{"compound": "surface dissociation step N2(ad) → 2 N(ad) on molybdenum(110) with a pre-existing fluorine coverage of 10.7 atoms per nm²", "system": "in-plane cell area 1.12 nm²", "method": "harmonic transition-state theory on optB88-vdW//rev-vdW-DF2", "remark": "the same calculation in rev-vdW-DF2 missed its lab check on clean surfaces' barriers; the layer rearranges into a higher form than its reference, and a lower one may exist; the layer has a lower arrangement that the search missed", "log10(k_f/s⁻¹) at 200 °C": 5.3, "log10(k_f/s⁻¹) at 300 °C": 6.7, "log10(k_f/s⁻¹) at 400 °C": 7.7, "log10 of the site-normalized backward rate constant in s⁻¹ at unit coverages, 300 °C": -10.5}
{"compound": "CH3NC(CH3)NCH2(ads) → CH3NC(CH3)NCH(ads) + H(ads) on the Ru(10-11) surface", "method": "harmonic transition-state theory on r2SCAN+rVV10//rev-vdW-DF2", "remark": "the same calculation in rev-vdW-DF2 missed its lab check on barriers", "log10(k_f/s⁻¹) at 200 °C": 11.0, "log10(k_f/s⁻¹) at 300 °C": 11.3, "log10(k_f/s⁻¹) at 400 °C": 11.6, "log10 of the site-normalized backward rate constant in s⁻¹ at unit coverages, 300 °C": 5.5, "log10 of the reactive sticking probability at 300 °C": 0.0}
{"compound": "reaction Rh(hfac)(CO)2* → Rh(CF3C(O)CC(CF3)O)(CO)2* + H* on Rh(211)", "system": "hfac: hexafluoroacetylacetonate", "method": "harmonic transition-state theory on RPBE//rev-vdW-DF2", "log10(k_f/s⁻¹) at 200 °C": -2.1, "log10(k_f/s⁻¹) at 300 °C": 0.5, "log10(k_f/s⁻¹) at 400 °C": 2.4, "log10 of the site-normalized backward rate constant in s⁻¹ at unit coverages, 300 °C": -2.9, "log10 of the reactive sticking probability at 300 °C": -5.4}
{"compound": "C2H5(ads) → CH3CH(ads) + H(ads) on the Ir(211) surface", "method": "harmonic transition-state theory on RPBE//rev-vdW-DF2", "log10(k_f/s⁻¹) at 200 °C": 12.4, "log10(k_f/s⁻¹) at 300 °C": 12.5, "log10(k_f/s⁻¹) at 400 °C": 12.6, "log10 of the site-normalized backward rate constant in s⁻¹ at unit coverages, 300 °C": 7.0}